Be2CdHgSe4 (I-4)
functional: PBEsol
K_0: 64 GPa